Ta3HfSi2 in Fmm2 by r²SCAN => intrinsic resistivity at 300 K 34.1 μΩ cm
YAuInAl4 in P4/mmm, on the lattice of YRhInAl4 by GGA-PBEsol => intrinsic resistivity at 300 K 20.7 μΩ cm